DFT results

According to r²SCAN, CuGaOS (P2$_1$/c) has an enthalpy of formation of -1.07 eV/atom. At the r²SCAN level, a NaPd$_5$Si$_2$(1 0 0) slab (Immm) shows an electron work function of 4.28 eV. According to r²SCAN, Li$_2$B$_{12}$H$_{12}$ (Fm-3) has a magnetic moment of 0.00 μ_B/atom. At the r2SCAN+DMFT at 600 K with a fixed double counting, paramagnetic level, LaFe$_{12}$B$_6$ (R-3m) shows a band gap of the paramagnetic state from DMFT of 0.0 eV, a largest unscreened (instantaneous) local moment along one axis within DMFT of 1.99 μB and a largest dynamically screened local magnetic moment along a single axis in the paramagnetic phase (DMFT) of 0.86 μB. According to r²SCAN, Fe$_6$GeB$_2$ (C2/m) has a calculated density of 7.71 g/cm3, a decomposition energy ΔE$_d$ (compound minus competing phases) of 46 meV atom⁻¹, an E$_{coh}$ of 5.05 eV/atom and a N(E$_F$) of 0.47 per eV per atom. At the r²SCAN level, WMo$_3$ (Fm-3m) shows a bulk modulus B of 285 GPa. At the r²SCAN level, Mn2NbS6 (C2/m) (remark: the magnetic order is undecided) shows a maximum atomic magnetic moment μ$_{max}$ of 2.80 μB, a spontaneous magnetization of 0.34 T, a magnitude of the spin polarisation of the Fermi-level density of states of 75 % and a ferromagnetic stabilization energy relative to the lowest competing magnetic order of 1 meV per magnetic atom. At the r2SCAN+rVV10 level, NaAlTe2 (I4/mcm) shows an energy liberated on incorporation of O$_2$ of 9.43 eV per molecule and a relative mass taken up as O$_2$ in the first step of 1.0 %.